Computed values

inverse spinel zinc orthostannate [Imma], H interstitial defect by a hydrogen-like model (on r2SCAN's band mass) (remark: a hydrogen-like estimate) -> donor transition level below the conduction band minimum 0.03 eV, deepest defect transition level, from the nearer of the VBM and CBM 0.03 eV
barium trimolybdate [P2₁/c], Zr on the Mo site by r2SCAN, against HSE06's band edges -> donor transition level below the conduction band minimum 1.82 eV, defect acceptor level above the valence band edge 2.01 eV, deepest defect transition level, from the nearer of the VBM and CBM 1.82 eV
Ga1 La3 O6 [Cmc2₁], Cu interstitial defect by r2SCAN, against HSE06's band edges -> donor transition level below the conduction band minimum 1.55 eV, deepest defect transition level, from the nearer of the VBM and CBM 1.81 eV, defect acceptor level above the valence band edge 3.93 eV
orthorhombic perovskite BTO, Na interstitial defect by r2SCAN, against HSE06's band edges (remark: with a trapped carrier that spread in a larger cell) -> donor transition level below the conduction band minimum 0.11 eV, deepest defect transition level, from the nearer of the VBM and CBM 0.11 eV
Bi3ScO6 [R-3], interstitial Cu by r2SCAN, against HSE06's band edges -> donor transition level below the conduction band minimum 0.93 eV, defect acceptor level above the valence band edge 2.54 eV, deepest defect transition level, from the nearer of the VBM and CBM 1.31 eV
ilmenite magnesium metastannate, Sb on the Sn site by r2SCAN, against HSE06's band edges -> donor transition level below the conduction band minimum 0.67 eV, deepest defect transition level, from the nearer of the VBM and CBM 0.67 eV
GaAlAsP [R3m], Pt on Al's site by r2SCAN, against HSE06's band edges -> donor transition level below the conduction band minimum 1.45 eV, defect acceptor level above the valence band edge 1.11 eV, deepest defect transition level, from the nearer of the VBM and CBM 0.98 eV
Ag2CdSiSe3S [Cm], Ni on Si's site by r2SCAN+rVV10, against HSE06's band edges -> donor transition level below the conduction band minimum 1.49 eV, defect acceptor level above the valence band edge 0.55 eV, deepest defect transition level, from the nearer of the VBM and CBM 0.55 eV, photon energy ħω_max at the maximum of the defect emission band 0.87 eV, classical capture barrier 2.09 eV
orthorhombic AIS, Ni on the In site by r2SCAN, against HSE06's band edges -> donor transition level below the conduction band minimum 1.36 eV, defect acceptor level above the valence band edge 0.95 eV, deepest defect transition level, from the nearer of the VBM and CBM 0.66 eV
Al3 La1 O6 [C2/c], Na interstitial defect by r2SCAN, against HSE06's band edges -> donor transition level below the conduction band minimum 0.60 eV, deepest defect transition level, from the nearer of the VBM and CBM 0.60 eV
B8 magnesium telluride, Bi on the Mg site by a hydrogen-like model (on r2SCAN+rVV10's band mass) (remark: a hydrogen-like estimate) -> donor transition level below the conduction band minimum 0.01 eV, deepest defect transition level, from the nearer of the VBM and CBM 0.01 eV
xenotime-type scandium orthophosphate, Ni interstitial defect by r2SCAN, against HSE06's band edges -> donor transition level below the conduction band minimum 1.92 eV, defect acceptor level above the valence band edge 5.63 eV, deepest defect transition level, from the nearer of the VBM and CBM 3.29 eV
tellurium disulfide [R3̄m], Na interstitial defect by a hydrogen-like model (on r2SCAN+rVV10's band mass) (remark: a hydrogen-like estimate) -> donor transition level below the conduction band minimum 0.00 eV, deepest defect transition level, from the nearer of the VBM and CBM 0.00 eV
Mg2 O4 Zr1 [C2/m], S interstitial defect by r2SCAN, against HSE06's band edges -> donor transition level below the conduction band minimum 3.15 eV, defect acceptor level above the valence band edge 3.35 eV, deepest defect transition level, from the nearer of the VBM and CBM 2.42 eV
Zr3SnO8 [P-43m], interstitial N by r2SCAN, against HSE06's band edges -> donor transition level below the conduction band minimum 3.62 eV, defect acceptor level above the valence band edge 2.36 eV, deepest defect transition level, from the nearer of the VBM and CBM 2.36 eV
Zn3BeSe4 [P-43m], Si on Se's site by r2SCAN, against HSE06's band edges -> donor transition level below the conduction band minimum 2.43 eV
CuAu-ordered In₀.₅Ga₀.₅Sb [P4̄m2], C interstitial defect by r2SCAN+rVV10, against HSE06's band edges -> donor transition level below the conduction band minimum 0.07 eV, deepest defect transition level, from the nearer of the VBM and CBM 0.07 eV
palladium diselenide [C2/c], Cd interstitial defect by a hydrogen-like model (on r2SCAN's band mass) (remark: a hydrogen-like estimate) -> donor transition level below the conduction band minimum 0.01 eV, deepest defect transition level, from the nearer of the VBM and CBM 0.02 eV
ordered Cd₀.₈₇₅Zn₀.₁₂₅Te [F4̄3m], Li interstitial defect by a hydrogen-like model (on r2SCAN+rVV10's band mass) (remark: a hydrogen-like estimate) -> donor transition level below the conduction band minimum 0.01 eV, deepest defect transition level, from the nearer of the VBM and CBM 0.01 eV
ordered ZnSe₀.₈₇₅S₀.₁₂₅ [F4̄3m], Bi on the S site by r2SCAN, against HSE06's band edges -> donor transition level below the conduction band minimum 1.74 eV, defect acceptor level above the valence band edge 1.27 eV, deepest defect transition level, from the nearer of the VBM and CBM 1.19 eV
Ba7SrTi8O24 [I4mm], Bi on Ti's site by r2SCAN, against HSE06's band edges -> donor transition level below the conduction band minimum 1.39 eV, defect acceptor level above the valence band edge 1.93 eV, deepest defect transition level, from the nearer of the VBM and CBM 1.39 eV
lutetium tantalate [P2/c], interstitial Lu by r2SCAN, against HSE06's band edges -> donor transition level below the conduction band minimum 0.96 eV, defect acceptor level above the valence band edge 5.06 eV, deepest defect transition level, from the nearer of the VBM and CBM 1.66 eV
Cu2 Hg1 S1 Se3 Sn1 [Cm], Na interstitial defect by a hydrogen-like model (on r2SCAN's band mass) (remark: a hydrogen-like estimate) -> donor transition level below the conduction band minimum 0.01 eV, deepest defect transition level, from the nearer of the VBM and CBM 0.01 eV
Ba1 Mg2 O3 [Immm], N interstitial defect by r2SCAN, against HSE06's band edges -> donor transition level below the conduction band minimum 3.12 eV, defect acceptor level above the valence band edge 3.12 eV, deepest defect transition level, from the nearer of the VBM and CBM 1.59 eV